Calculated properties

(2×1)-reconstructed Si(100) surface with each dimer bearing one H and one OH, the latter always on the same side of the row, and then 0.8 × 10¹⁴ cm⁻² of F put in place of OH, recoil ejection of SiF from the surface, surface-normal impulse toward the vacuum on all of SiF, linked to the slab by 3 Si–Si bonds, its Si located 2.11 Å below the uppermost atom, 1.18 nm² cell at 0 K by r²SCAN (remark: this method missed its lab check on differences between elements' cohesive energies) => rigid separation energy of neutral SiF from the surface (no atoms relaxed) 6.39 eV
initially bare amorphous HfO2, then modified (added HCl: 2.5 per nm²), recoil ejection of Hf from the surface, kick along the outward normal to the Hf atom, which has 5 Hf-O and 2 Hf-Cl bonds to the surface and lies 1.56 Å below the highest atom, 1.19 nm² cell at 0 K by PBEsol on r²SCAN geometries (remark: not checked against measurements; a learned potential made the glass) => neutral Hf removal energy at frozen geometry 23.58 eV